ωB97X-D3(BJ) predicts that gaseous Ta(NtBu)F2⁺ (singlet, cation of: (tert-butylimido)difluorotantalum) has a Ta-N distance of 1.716 Å, a Ta-F distance (center to ligand) of 1.844 Å, a F-Ta-F angle of 110 degrees, a smallest F-Ta-N angle of 105 degrees and a largest F-Ta-N angle of 106 degrees.

r2SCAN+rVV10 predicts that the etch step (*Si)2(*SiH)Si(NH2) + HCl(g) → (*Si)2SiCl(NH2) + *SiH2 (HCl breaking the Si-Si dimer bond) on Si(100)-(2×1), with one H on each dimer atom (1.18 nm² cell) has a Si-Cl distance at the transition state (a bond that the reaction forms) of 3.18 Å, a Si-H distance at the transition state (a bond that the reaction forms) of 1.71 Å, a Cl-H distance at the transition state (a bond that the reaction breaks) of 1.82 Å, a Si-Si distance at the transition state (a bond that the reaction breaks) of 2.91 Å and a lower bound on the transition state's imaginary frequency of 681 cm-1.

DFT (PBEsol) gives IrAl [Pm-3m] (remark: not checked against measurements; pairs of vacancies form at almost no cost in this crystal) a Schottky defect formation energy per formula unit (defects far apart) of 0.23 eV, an antisite pair formation energy (defects far apart) of 5.73 eV, a Ir Frenkel pair formation energy (defects far apart) of 7.95 eV and a Al Frenkel pair formation energy (defects far apart) of 8.72 eV.

r2SCAN meta-GGA gives an In atom (bonded to 5 O; 3.95 Å from the defect) at interstitial H (charge +1; as a hydroxyl; nearest metals Zn at 2.5 Å, Ga at 2.7 Å, In at 2.8 Å, Zn at 2.9 Å and Zn at 3.0 Å) in low-density non-crystalline InGaZnO4 (mass density 5.53 g/cm³) (remark: such values missed their lab check, which had only other elements; a learned potential made the glass) a quadrupole coupling C_Q of ¹¹⁵In of 303 MHz and a field-gradient asymmetry η of 0.52.

DFT-LDA predicts that oxygen-deficient tetragonal HfO2 (P42/nmc), 3.12% of O sites vacant with no charge compensation (supercell of Hf32O62, σ_ij = 0 for all components) (remark: the same calculation in r2SCAN+rVV10 missed its lab check) has an energy relative to the polar Pca21 phase of 61.9 meV per formula unit.

r2SCAN+rVV10 gives monolayer Ga2Se3 in the α-In2Se3 structure (relaxed from a polar start, fourfold metal below and sixfold above) (remark: not checked against measurements) a calculated band gap of 1.5 eV.

rev-vdW-DF2 gives CN* -> C* + N* on Si-terminated TaSi2(10-12) (remark: this method missed its lab check; the surface itself rearranges) an activation barrier from the adsorbed reactant of 0.87 eV.

r2SCAN with HSE06 band edges predicts that the Zn interstitial in cubic boron nitride (best-case growth conditions for incorporation, μ_Zn = 0 eV with the elemental standard state as zero) (remark: a lower state may be missing; the guest may have taken a host atom's site; not converged with the cell's size; not checked against measurements) has a formation energy with Fermi level at valence band top (charge -1) of 19.38 eV and a formation energy with Fermi level at valence band top (charge -2) of 24.53 eV.

HSE06 on r2SCAN+rVV10 geometries predicts that a free-standing (001) film of 6 cation layers cut from monoclinic (P21/c) ZrO2 (with 2 NH3 taken up on each face per 27 Å² cell) (remark: not checked against measurements; sensitive to the arrangement of H; the k-mesh can miss a band edge) has an electron affinity (from the bulk band edge, mean of both faces) of 0.10 eV.

RPBE on r2SCAN+rVV10 geometries predicts that a shorted capacitor of polar (Pca21) Hf0.5Zr0.5O2 (001) between Si-ended WSi2(001) electrodes (8 cation planes thick, ordered alloy, tetragonal WSi2 strained to fit the film, abrupt single-domain model, polarization counted from cubic fluorite) (remark: the same calculation in r2SCAN+rVV10 missed its lab check; includes any change in the interface's bonding) has a change in the electron barrier on polarization switching (pointing away from the electrode minus toward it) of -0.58 eV.

scalar-relativistic Hartree-Fock predicts that a free pair of neutral strontium and lead atoms (state: lowest found, energy reference: free atoms) (remark: not checked against measurements; lacks spin-orbit coupling, which matters here) has an interaction energy (1.1 Å apart) of 191.7 eV, an interaction energy (1.2 Å apart) of 130.3 eV, an interaction energy (1.3 Å apart) of 90.41 eV, an interaction energy (1.4 Å apart) of 63.66 eV, an interaction energy (1.5 Å apart) of 45.31 eV and an interaction energy (1.6 Å apart) of 32.54 eV.

ωB97X-D3(BJ) predicts that the NbF5 + Si2Cl6 → Nb(SiCl3)F4 + SiCl3F silylation transition state in the gas phase (singlet-state reaction) has a Si-F distance (forming bond) of 1.70 Å and a Si-F Mayer bond order (forming bond) of 0.76.